Simulation summary

When a complex of an Al atom occupying a Si lattice site and an O-on-N antisite defect in orthorhombic Si2N2O in Cmc21, #36 (charge -1, spin 1/2, about C1 symmetry, nucleus: O with 2 Si at 1.62 to 1.63 Å, 1.62 Å from the atom with the most spin) is calculated with HSE06 (remark: this charge is never the stable one), the net p spin on the atom (in its PAW sphere) is 0.061 electrons. We ran LAK on r2SCAN geometries on an O atom (bonded to 2 In and 2 Ga; 3.94 Å from the defect) at interstitial H (charge -1; as H on metal; nearest metals Ga at 1.7 Å, Ga at 1.9 Å, Ga at 2.8 Å, Ga at 2.9 Å and In at 3.3 Å) in a-In–Ga–Zn–O with cation ratio In:Ga:Zn = 3:2:1 (remark: such values missed their lab check; a learned potential made the glass; usually not the lowest form at this charge) and found that its quadrupole coupling C_Q of ¹⁷O is 0.96 MHz. When zb-AlN:In,La with In on 8.33% and La on 8.33% of cation sites (stress-free, Al40In4La4N48 SQS supercell, one configuration) is calculated with r2SCAN (remark: not checked against measurements), the lattice constant a is 4.519 Å. When O substituting for As at the (111) coherent twin boundary in cubic GaAs in F-43m, #216 (rotation twin, q = +1) is calculated with HSE06 on r2SCAN geometries (VASP) (remark: not checked against measurements; uncertain by about 0.005 eV from the potential step across the fault), the segregation energy (on the site nearest the fault plane, negative if bound, from the side of the polar fault on which the guest's energy is lower) is -0.056 eV. When a C atom (in C6H18N3O3Zr; bonded to 3 H and N; one of 5 alike) of the adsorbed product of the step O-Zr(NMe2)3* + O3 → O-Zr(NMe2)2(NMeCH2-OOOH)* (earlier: Zr(NMe2)4 binds at O-H and loses NMe2 as HNMe2) on α-cristobalite SiO2(101) with 4.9 single silanols per nm² (coverage 0.61 per nm²) is calculated with PBEsol ΔSCF on r2SCAN+rVV10 geometries (remark: not checked against measurements; the product may have lower forms), the core-level C 1s binding-energy shift (relative to C bonded to 3 H and N in gaseous Zr(NMe2)4, a mean over 8 such atoms) is -0.04 eV. When an O atom (neighbours In at 2.08 Å (which has 5 O), In at 2.18 Å (5 O), In at 2.27 Å (4 O), In at 2.35 Å (5 O); 2.91 Å from the defect) at an O vacancy holding two H (charge 0; as two H on metals; the missing O was bonded to 2 In and 1 Ga; nearest metals In at 1.8 Å, In at 2.1 Å, Ga at 2.9 Å, In at 3.2 Å and In at 3.5 Å) in a-In–Ga–Zn–O with cation ratio In:Ga:Zn = 10:1:1 is calculated with HSE06 on r2SCAN geometries (remark: such values missed their lab check; a learned potential made the glass), the quadrupole coupling C_Q of ¹⁷O is 2.44 MHz and the field-gradient asymmetry η is 0.65. We ran G0W0@ωB97X-D3(BJ)//ωB97X-D3(BJ) on gaseous TiCp(OMe)3 (name: (cyclopentadienyl)trimethoxotitanium) (remark: not checked against measurements) and found that its binding energy of occupied level 13 (counted from the highest, with levels of like energy grouped) is 15.2 eV, its binding energy of occupied level 14 (counted from the highest, with levels of like energy grouped) is 15.3 eV, its binding energy of occupied level 15 (counted from the highest, with levels of like energy grouped) is 17.8 eV, its binding energy of occupied level 16 (counted from the highest, with levels of like energy grouped) is 18.3 eV, its binding energy of occupied level 17 (counted from the highest, with levels of like energy grouped) is 21.5 eV and its binding energy of occupied level 18 (counted from the highest, with levels of like energy grouped) is 22.8 eV. When Be on Si's site in diamond cubic Si in Fd-3m (charge -1, spin 1/2, about Cs symmetry, nucleus: Si with 4 Si at 2.36 to 2.37 Å, 2.36 Å from the atom with the most spin, mean of 2 alike) is calculated with r2SCAN on HSE06 geometries (remark: probably depends on the cell's size; the isotropic part lacks core polarization), the isotropic ²⁹Si hyperfine coupling a is -2.45 MHz and the axial ²⁹Si hyperfine coupling b (A∥ = a + 2b) is -2.51 MHz.